## zinc-blende GaAs, gallium–arsenic divacancy (V_{Ga}–V_{As}), charge -1, spin 1/2, about Cs symmetry, nucleus: Ga with 3 As at 2.40 to 2.41 Å, 4.24 Å from the atom with the most spin, mean of 2 alike
PBEsol on HSE06 geometries results
remark: this charge is never the stable one
spin density integrated over the atom's Voronoi cell: 0.100 electrons